- Ba2F2BrI (P4mm, #99), neutral Br-on-I antisite defect (Br_I), 24-site supercell: hybrid DFT (HSE06) computed maximum bandgap in the neighbourhood of the Fermi energy 5.551 eV, computed HOMO-LUMO gap 5.551 eV
- AgCr3O8 (P-1, #2): hybrid DFT (HSE06) computed maximum bandgap in the neighbourhood of the Fermi energy 2.517 eV, computed HOMO-LUMO gap 2.517 eV, highest spin moment of any atom 2.539 μ_B
- Th2S3-type Ti2O3 (Pnma, #62), Hf at the Ti position (Hf_Ti) (site 2 of 2), 6.25% Hf doping: r2SCAN50+SOC (remark: doubtful) computed maximum bandgap in the neighbourhood of the Fermi energy 3.545 eV, computed HOMO-LUMO gap 3.545 eV [experiment: undoped Ti2O3 (phase not stated): band gap = 0.2 eV (semiconducting phase below 390 K)]
- AlGa5PAs5 (Cm, #8), Te at the As position (Te_As) (site 4 of 5), substituted fraction x = 1/20: DFT (PBEsol) computed maximum bandgap in the neighbourhood of the Fermi energy 0.713 eV, computed HOMO-LUMO gap 0.000 eV
- YC3O6H3 (R3m, #160): LAK computed maximum bandgap in the neighbourhood of the Fermi energy 4.617 eV, computed HOMO-LUMO gap 4.617 eV
- Zn3CdS3Se (Amm2, #38): DFT-LDA computed maximum bandgap in the neighbourhood of the Fermi energy 1.065 eV, computed HOMO-LUMO gap 1.065 eV
- ZB InP: DFT-LDA computed maximum bandgap in the neighbourhood of the Fermi energy 0.359 eV, computed HOMO-LUMO gap 0.359 eV [experiment: band gap = 1.34 eV (zinc blende, 300 K)]
- ZnSr2Te2F2 (P-4m2, #115), Co at the Zn position (Co_Zn), substituted fraction x = 1/4: DFT (r2SCAN) (remark: doubtful) computed maximum bandgap in the neighbourhood of the Fermi energy 0.884 eV, computed HOMO-LUMO gap 0.884 eV